DFT results

## ordered Hf1.5Ti2.5Zn (#38)
BEEF-vdW results
remark: doubtful: it includes the strain energy of another functional's geometry
energy of mixing from Ti4Zn and Hf4Zn in the I4/mmm structure: 28.84 meV/atom